Calculated properties

At the DD-RSH-CAM level, HfSe4Sr2 in Pbam, No. 55 (at the lattice parameters of Sr2HfS4) shows a calculated band gap of 1.8 eV. According to PET-OMat-S (machine-learned potential), Ba2CaPbS4 in P2/m, No. 10 has an energy of formation of -1.7 eV per atom.